{"formula": "bare rutile TiO2(110)", "case": "surface O atom (bonded to 3 Ti, and to Ti of the adsorbate; 1.2 Å below the adsorbate-free surface's top heavy atom) beside the adsorbed product of the step TiCl4 → TiCl3* + Cl*, coverage 0.87 per nm²", "xc": "HSE06 ΔSCF on r2SCAN+rVV10 geometries", "remark": "its lab check passed, but had no case like this; the product may have lower forms", "O 1s BE (vs. E_vac of the adsorbate-free surface, one-point calibration to experiment) [eV]": 536.28, "XPS chemical shift of O 1s from the substrate component [eV]": 0.14}
{"formula": "bare m-ZrO2(-111) surface", "case": "surface O atom (bonded to 2 Zr, and to Zn of the adsorbate; level with the adsorbate-free surface's top heavy atom) beside intact adsorbed ZnEt2, coverage = 0.75/nm2", "xc": "HSE06 ΔSCF on r2SCAN+rVV10 geometries", "remark": "its lab check passed, but had no case like this", "O 1s BE (vs. E_vac of the adsorbate-free surface, one-point calibration to experiment) [eV]": 534.39, "XPS chemical shift of O 1s from the substrate component [eV]": -0.79}
{"formula": "OH-terminated α-cristobalite SiO2(101) bearing 4.9 single Si–OH groups per square nanometer", "case": "O atom (in C10H10O3Sc; bonded to C and O; accepting an H bond from O; one of 2 alike) of the adsorbed product of the step O-Sc(C5H5)2* + O3 → O-Sc(C5H5)(C5H5O3)* (earlier: ScCp3 binds at O-H and loses Cp as CpH), coverage = 0.61/nm2", "xc": "HSE06 ΔSCF on r2SCAN+rVV10 geometries", "remark": "its lab check passed, but had no case like this; the product may have lower forms; less sure, as electrons probably drifted into a level that the hole pulls down", "O 1s BE (vs. E_vac of the adsorbate-free surface, one-point calibration to experiment) [eV]": 538.94, "XPS chemical shift of O 1s from the substrate component [eV]": 0.98}
{"formula": "bare m-HfO2(-111) surface", "case": "O atom (in C2F3O2; bonded to C, and to Hf of the surface; one of 2 alike) of reacted CF3COOH (split into C2F3O2 (on Hf) and H (on O)), coverage = 0.76/nm2", "xc": "HSE06 ΔSCF on r2SCAN+rVV10 geometries", "remark": "its lab check passed, but had no case like this; other products may be lower", "O 1s BE (vs. E_vac of the adsorbate-free surface, one-point calibration to experiment) [eV]": 537.70, "XPS chemical shift of O 1s from the substrate component [eV]": 2.22}
{"formula": "hydroxylated α-Al2O3(0001) surface with 15.3 bridging OH groups per nm²", "case": "O atom (in a molecule with no bond to the surface; bonded to C; one of 3 alike) of intact adsorbed tricarbonyl(2,3-dimethylbutadiene)ruthenium, coverage = 0.73/nm2", "xc": "PBEsol ΔSCF on r2SCAN+rVV10 geometries", "remark": "its lab check passed, but had no case like this", "O 1s BE (vs. E_vac of the adsorbate-free surface, one-point calibration to experiment) [eV]": 537.96, "XPS chemical shift of O 1s from the substrate component [eV]": 3.61}
{"formula": "hydroxylated wz-ZnO(0001) (5.6 μ-OH nm⁻²)", "case": "surface O atom (bonded to 2 H and Zn; donating an H bond to O; 0.7 Å above the adsorbate-free surface's top heavy atom) beside reacted SiH3(NiPr2) (split into C6H16NSi (on O) and H (on Zn)), coverage = 0.92/nm2", "xc": "r2SCAN ΔSCF on r2SCAN+rVV10 geometries", "remark": "its lab check passed, but had no case like this; the slab has an unscreened polarization field; the slab's own field lowers the top's lines by roughly 0.2 eV against the substrate's; other products may be lower", "O 1s BE (vs. E_vac of the adsorbate-free surface, one-point calibration to experiment) [eV]": 536.16, "XPS chemical shift of O 1s from the substrate component [eV]": 2.88, "initial-state component of the O 1s binding energy shift with respect to the substrate line [eV]": 1.22}